Simulation summary

With transition-state theory on ωB97M-V//r²SCAN+rVV10, we obtain for the reaction [C2H3O2]* + Hf(MeCp)2Me2 → Me* + [C2H3O2]Hf(MeCp)2Me (Hf(MeCp)2Me2 = dimethylbis(methylcyclopentadienyl)hafnium) at a full inhibitor layer of acetic acid (bound by AcOH + OH* → C2H3O2* + H2O; 3.4 per nm²), less one molecule per cell, on a-SiO₂ slab with 4.1 surface OH per nm² (10 Pa gas pressure, 1.45 nm² cell) (remark: not checked against measurements; from a constrained structure, not a true saddle; one patch of a glass that a learned potential made; the slab has a lower form; with estimated vibrations) a log10 of the rate constant of the reaction from the adsorbed state in s⁻¹ (250 °C) of -1.5.
With transition-state theory on optB88-vdW//r²SCAN+rVV10, we obtain for the reaction HfCl4 → HfCl3* + Cl* at a full inhibitor layer of aniline (bound by aniline + OH* → C6H6N* + H2O; 4.3 per nm²) on a-InGaZnO₄ slab with 6.9 surface OH per nm² (10 Pa gas pressure, 1.16 nm² cell) (remark: not checked against measurements; an unconfirmed saddle; one patch of a glass that a learned potential made; the slab has a lower form; with estimated vibrations) a log10 of the rate constant of the reaction from the adsorbed state in s⁻¹ (250 °C) of -4.3.
Calculations on the reaction Ru(tmm)(CO)3 → Ru(tmm)(CO)2* + CO (Ru(tmm)(CO)3 = tricarbonyl(trimethylenemethane)ruthenium) at a full inhibitor layer of acetic acid (bound by AcOH + OH* → C2H3O2* + H2O; 5.7 per nm²), less one molecule per cell, on OH-terminated wz-CoO(0001), 5.7 bridge-bonded OH per nm², a model for cobalt's native oxide (10 Pa gas pressure, 1.40 nm² cell) with transition-state theory on rev-vdW-DF2//r²SCAN+rVV10 (remark: not checked against measurements; this method nearly closes the oxide's gap; with estimated vibrations) yield a log10 of the rate constant of the reaction from the adsorbed state in s⁻¹ (250 °C) of -8.2.
Calculations on the reaction Mo(MeCp)(CO)2(NO) → Mo(MeCp)(CO)2* + NO* (Mo(MeCp)(CO)2(NO) = dicarbonyl(methylcyclopentadienyl)(nitrosyl)molybdenum) on Ru (0001), bare (10 Pa gas pressure, 1.01 nm² cell) with transition-state theory on optB88-vdW//r²SCAN+rVV10 (remark: r2SCAN+rVV10 missed its lab check on sticking probabilities; with estimated vibrations) yield a log10 of the rate constant of the reaction from the adsorbed state in s⁻¹ (250 °C) of 7.4.
Calculations on the reaction HfCp(NMe2)3 → Hf(C5H5)(NMe2)2* + NMe2* (HfCp(NMe2)3 = (cyclopentadienyl)tris(dimethylamido)hafnium) at a full inhibitor layer of 3-hexyne (bound by hexyne → C6H9* + ½ H2; 2.7 per nm²), less one molecule per cell, on Cu (111), bare (10 Pa gas pressure, 1.48 nm² cell) with transition-state theory on rev-vdW-DF2//r²SCAN+rVV10 (remark: not checked against measurements; an unconfirmed saddle; the inhibitors move aside, over an unknown barrier; with estimated vibrations) yield a log10 of the rate constant of the reaction from the adsorbed state in s⁻¹ (250 °C) of -10.5.
Calculations on the reaction HfI4 → HfI3* + I* on a-HfO₂ slab with 6.7 surface OH per nm² (10 Pa gas pressure, 1.19 nm² cell) with transition-state theory on ωB97M-V//r²SCAN+rVV10 (remark: r2SCAN+rVV10 missed its lab check on sticking probabilities; one patch of a glass that a learned potential made) yield a log10 of the rate constant of the reaction from the adsorbed state in s⁻¹ (250 °C) of 4.9.
With transition-state theory on optB88-vdW//r²SCAN+rVV10, we obtain for the reaction Ru(tmm)(CO)3 → Ru(tmm)(CO)2* + CO (Ru(tmm)(CO)3 = tricarbonyl(trimethylenemethane)ruthenium) at a full inhibitor layer of aniline (bound by aniline + OH* → C6H6N* + H2O; 4.2 per nm²) on Cu₂O(100) with 5.6 bridging OH/nm² (model of native copper oxide) (10 Pa gas pressure, 1.43 nm² cell) (remark: not checked against measurements; from a constrained structure, not a true saddle; with estimated vibrations) a log10 of the rate constant of the reaction from the adsorbed state in s⁻¹ (250 °C) of -28.1.
Calculations on the reaction Hf(NEtMe)4 → HfC12H32N4* (in which the surface's N-Si bond parts; Hf(NEtMe)4 = tetrakis(ethylmethylamido)hafnium) on a-Si₃N₄ with an areal density of 4.3 per nm² for NH₂ and 4.3 per nm² for NH (10 Pa gas pressure, 2.33 nm² cell) with transition-state theory on optB88-vdW//r²SCAN+rVV10 (remark: r2SCAN+rVV10 missed its lab check on sticking probabilities; its edge-sharing tetrahedra may be unusually reactive; one patch of a glass that a learned potential made; other bonds change too; the slab has a lower form; with estimated vibrations) yield a log10 of the rate constant of the reaction from the adsorbed state in s⁻¹ (250 °C) of -0.6.
Calculations on the reaction TaCl5 → TaCl5* (between the inhibitors) at a full inhibitor layer of (dimethylamino)trimethylsilane (bound by SiMe3(NMe2) → SiC5H14N* + ½ H2; 2.0 per nm²) on W (110), bare (10 Pa gas pressure, 1.48 nm² cell) with transition-state theory on optB88-vdW//r²SCAN+rVV10 (remark: not checked against measurements; from a constrained structure, not a true saddle; the inhibitors move aside, over an unknown barrier; the top may be a constrained point on the way into the layer; with estimated vibrations) yield a log10 of the rate constant of the reaction from the adsorbed state in s⁻¹ (400 °C) of 8.4.
With transition-state theory on optB88-vdW//r²SCAN+rVV10, we obtain for the reaction [CH3O]* + Ru(EtCp)(dmpd) → dmpd* + [CH3O]Ru(EtCp) (Ru(EtCp)(dmpd) = (2,4-dimethylpentadienyl)(ethylcyclopentadienyl)ruthenium) at a full inhibitor layer of trimethoxy(propyl)silane (bound by Si(nPr)(OMe)3 → SiC5H13O2* + CH3O*; 1.7 per nm²) on bare TiN(100) surface (10 Pa gas pressure, 1.78 nm² cell) (remark: not checked against measurements; from a constrained structure, not a true saddle; its electronic state is in doubt; with estimated vibrations) a log10 of the rate constant of the reaction from the adsorbed state in s⁻¹ (250 °C) of -35.6.
Calculations on the reaction MoCl5 → MoCl4* + Cl* at a full inhibitor layer of acetic acid (bound by AcOH + OH* → C2H3O2* + H2O; 5.4 per nm²), less one molecule per cell, on a-Al₂O₃ slab with 7.2 surface OH per nm² (10 Pa gas pressure, 1.11 nm² cell) with transition-state theory on rev-vdW-DF2//r²SCAN+rVV10 (remark: not checked against measurements; a structure isn't fully relaxed; from a constrained structure, not a true saddle; one patch of a glass that a learned potential made; the reference layer relaxed to a lower form; the slab has a lower form; with estimated vibrations) yield a log10 of the rate constant of the reaction from the adsorbed state in s⁻¹ (400 °C) of -6.6.
Calculations on the reaction [C5H4N]* + Mo(cht)(CO)3 → [C5H4N]Mo(cht)(CO)2* + CO (Mo(cht)(CO)3 = tricarbonyl(cycloheptatriene)molybdenum) at a full inhibitor layer of pyridine (bound by pyridine → C5H4N* + ½ H2; 4.6 per nm²) on Mo (110), bare (10 Pa gas pressure, 1.54 nm² cell) with transition-state theory on optB88-vdW//r²SCAN+rVV10 (remark: not checked against measurements; a higher saddle may lie on the way; from a constrained structure, not a true saddle; with estimated vibrations) yield a log10 of the rate constant of the reaction from the adsorbed state in s⁻¹ (250 °C) of -36.0.